1. hexagonal Li6CS in #187, under biaxial strain of -1.5% in the (0001) plane: DFT-PBE V/N 12.1 Å³ per atom
2. 4H-germanium carbide, under biaxial strain of -1% in the (0001) plane: GFN1-xTB (tight binding) V/N 12.2 Å³ per atom
3. tetragonal Y2CuO4 in #139, under 6 GPa: DFT-PBEsol V/N 11.7 Å³ per atom
4. trigonal Al2InGaO6 in #164, +2.25% [0001] uniaxial strain: DFT (LDA) V/N 10.1 Å³ per atom